Computed values

Q: What does r2SCAN molecular dynamics give for the recoil ejection of Hf from the surface of monoclinic HfO2(001) fluorinated with 7.6 bridging F/nm² (kick 25° from the outward normal at a random open azimuth to the Hf atom, which has 4 Hf-O and 2 Hf-F bonds to the surface and lies 1.13 Å below the highest atom, 1.06 nm² cell at 0 K) (remark: not checked against measurements)?
A: The est. post-escape outward K.E. of HfFO2 (recoil energy 39.57 eV) is 9.57 eV.